Calculated properties

Calculations on ScRhAgAu (Pmmm) with r2SCAN yield a reflectance (450 nm) of 61 %, a reflectance (550 nm) of 63 %, a reflectance (633 nm) of 62 % and a reflectance (650 nm) of 62 %.
Calculations on SrAgAl3 (Cmcm) with r2SCAN yield a reflectance (450 nm) of 50 %, a reflectance (550 nm) of 56 %, a reflectance (633 nm) of 58 % and a reflectance (650 nm) of 58 %.